We ran r2SCAN+rVV10 on a Cu interstitial (Cuᵢ) in CsSmSiS₄ (P2₁2₁2₁) (remark: 4f moments left out) and found that its binding energy of one added Cu atom is -2.27 eV, its volume that one added Cu atom takes up is 2.3 Å³ and its change of the cell's net moment with one Cu atom added is 1 μB. We ran r²SCAN on a Cu interstitial (Cuᵢ) in Ba₂TmGaSe₅ (Cmc2₁) (remark: 4f moments left out) and found that its binding energy of one added Cu atom is -1.21 eV, its volume that one added Cu atom takes up is 13.9 Å³ and its change of the cell's net moment with one Cu atom added is 0.00 μB. We ran r²SCAN on a Cu interstitial (Cuᵢ) in NaMg₄P₃ (R3̄m) (remark: may include the filling of a band) and found that its binding energy of one added Cu atom is -1.31 eV. We ran r²SCAN on a Cu interstitial (Cuᵢ) in alpha-PbO₂ and found that its binding energy of one added Cu atom is 1.06 eV, its volume that one added Cu atom takes up is 22.8 Å³ and its change of the cell's net moment with one Cu atom added is 0.99 μB. We ran r2SCAN+rVV10 on interstitial Cu in CdZnTe2 (P-4m2) and found that its binding energy of one added Cu atom is -2.35 eV, its volume that one added Cu atom takes up is 17.9 Å³ and its change of the cell's net moment with one Cu atom added is 0.00 μB. When a Cu interstitial (Cuᵢ) in ordered Mg₀.₂₅Cd₀.₇₅Te (P4̄3m) is calculated with r²SCAN (remark: sensitive to the k-mesh), the binding energy of one added Cu atom is -2.23 eV. When interstitial Cu in Nd2MgTiO6 (P21/c) is calculated with r²SCAN, the binding energy of one added Cu atom is -5.20 eV and the volume that one added Cu atom takes up is 16.4 Å³. When interstitial Cu in Sr2AuGe2 (C2/m) is calculated with r²SCAN, the binding energy of one added Cu atom is -0.95 eV, the volume that one added Cu atom takes up is 19.2 Å³ and the change of the cell's net moment with one Cu atom added is 0.00 μB. When interstitial Cu in HgCdTe2 (P-4m2) is calculated with r2SCAN+rVV10 (remark: may include the filling of a band), the binding energy of one added Cu atom is -1.55 eV. We ran r²SCAN on a Cu interstitial (Cuᵢ) in ordered Zr₀.₅Ti₀.₅N (R3̄m) and found that its binding energy of one added Cu atom is -5.99 eV, its volume that one added Cu atom takes up is 17.2 Å³ and its change of the cell's net moment with one Cu atom added is 0.00 μB. We ran r²SCAN on a Cu interstitial (Cuᵢ) in Hf₈C₄N (R3̄m) (remark: with one C atom pushed out of its site, with the framework broken) and found that its binding energy of one added Cu atom is -1.53 eV. When a Cu interstitial (Cuᵢ) in Cd₂ZnTe₂Se (Cmc2₁) is calculated with r2SCAN+rVV10 (remark: may include the filling of a band), the binding energy of one added Cu atom is -2.28 eV. When a Cu interstitial (Cuᵢ) in Zr₄N (Cmce) is calculated with r²SCAN, the binding energy of one added Cu atom is -1.42 eV, the volume that one added Cu atom takes up is 17.0 Å³ and the change of the cell's net moment with one Cu atom added is 0.00 μB. We ran r2SCAN+rVV10 on interstitial Cu in MgHg2Te3 (Cc) and found that its binding energy of one added Cu atom is -1.53 eV, its volume that one added Cu atom takes up is 19.2 Å³ and its change of the cell's net moment with one Cu atom added is 0.00 μB. When interstitial Cu in Hf5Al2C3 (R-3m) is calculated with r²SCAN, the binding energy of one added Cu atom is 0.63 eV, the volume that one added Cu atom takes up is 4.8 Å³ and the change of the cell's net moment with one Cu atom added is 0.00 μB. When a Cu interstitial (Cuᵢ) in Nb₄O₅ (P4₂/nmc) is calculated with r²SCAN (remark: may include the filling of a band), the binding energy of one added Cu atom is -3.82 eV.